When AgCd2AlTe4 (I-42m) is calculated with PET-MAD-S 1.6+D3(BJ) (machine-learned potential), the C44 is 19.54 GPa, the Poisson's ratio (Hill) is 0.359, the longitudinal acoustic velocity (polycrystalline average) is 3.331 km/s, the transverse sound velocity vt of the polycrystalline aggregate is 1.560 km/s and the Debye temperature (elastic) is 164.3 K. When Al₂Cr₃HfC₂ (P3m1) is calculated with SevenNet-l3i5 (machine-learned potential), the C44 is 66.45 GPa, the Poisson's ratio (Hill) is 0.321, the longitudinal acoustic velocity (polycrystalline average) is 6.132 km/s, the transverse sound velocity vt of the polycrystalline aggregate is 3.146 km/s and the Debye temperature (elastic) is 449.6 K. We ran PET-MAD-S 1.6 (machine-learned potential) on Ca₂OPo (P4/nmm) and found that its C44 is 18.74 GPa and its Poisson's ratio (Hill) is 0.297. We ran MACE-MPA-0 (machine-learned potential) on Nb2CuAl3 (R-3m) and found that its C44 is 85.29 GPa, its Poisson's ratio (Hill) is 0.243, its longitudinal acoustic velocity (polycrystalline average) is 6.675 km/s, its transverse sound velocity vt of the polycrystalline aggregate is 3.890 km/s and its Debye temperature (elastic) is 516.9 K. We ran MACE-MPA-0 (machine-learned potential) on Pb2Hg3SSe4 (R3m) and found that its C44 is 7.83 GPa, its Poisson's ratio (Hill) is 0.360, its longitudinal acoustic velocity (polycrystalline average) is 2.599 km/s, its transverse sound velocity vt of the polycrystalline aggregate is 1.216 km/s and its Debye temperature (elastic) is 130.1 K. We ran SevenNet-l3i5 (machine-learned potential) on Al₄PtGdGe₂ (R-3m) and found that its C44 is 29.69 GPa, its Poisson's ratio (Hill) is 0.370, its longitudinal acoustic velocity (polycrystalline average) is 4.470 km/s, its transverse sound velocity vt of the polycrystalline aggregate is 2.028 km/s and its Debye temperature (elastic) is 251.1 K. We ran PET-OMat-S (machine-learned potential) on W5Al2C3 (R-3m) and found that its C44 is 114.2 GPa, its Poisson's ratio (Hill) is 0.310, its longitudinal acoustic velocity (polycrystalline average) is 5.133 km/s, its transverse sound velocity vt of the polycrystalline aggregate is 2.695 km/s and its Debye temperature (elastic) is 382.4 K. When AgCrNb₂ (P4/mmm) is calculated with MACE-MPA-0 (machine-learned potential) (remark: doubtful: the cell is unstable against strain in DFT), the C44 is 16.02 GPa, the Poisson's ratio (Hill) is 0.399, the longitudinal acoustic velocity (polycrystalline average) is 4.325 km/s, the transverse sound velocity vt of the polycrystalline aggregate is 1.777 km/s and the Debye temperature (elastic) is 235.1 K.